* amorphous Ga-Zn-O with Ga:Zn = 2:1, O atom (bonded to 3 Ga at 1.82 to 1.91 Å), defect-free, quenched sample 7: HSE06 on r2SCAN geometries (remark: such values missed their lab check; a learned potential made the glass) quadrupole coupling C_Q of ¹⁷O 6.23 MHz